DFT results

| Formula | Symmetry | Case | Functional | Atomic volume [Å³/atom] |
|---|---|---|---|---|
| ordered Sc$_{0.75}$In$_{0.25}$N | C2/m | +0.8% biaxial strain in the (100) plane | DFT-PBE | 12.1 |